{"compound": "L12 Pt3Cr", "space_group": "Pm-3m, #221", "method": "GGA-PBEsol", "remark": "without LO-TO splitting", "highest optical phonon frequency at Γ [cm⁻¹]": 207}
{"compound": "BaSr3Au4Sb4", "space_group": "C2/m", "method": "r²SCAN", "remark": "without LO-TO splitting", "highest optical phonon frequency at Γ [cm⁻¹]": 161}
{"compound": "V5Cu", "space_group": "Cmmm", "method": "HSE", "remark": "without LO-TO splitting", "highest optical phonon frequency at Γ [cm⁻¹]": 282}
{"compound": "HfZrSe2Te2", "space_group": "Pm", "method": "r2SCAN+D3(BJ)", "remark": "without LO-TO splitting", "highest optical phonon frequency at Γ [cm⁻¹]": 229}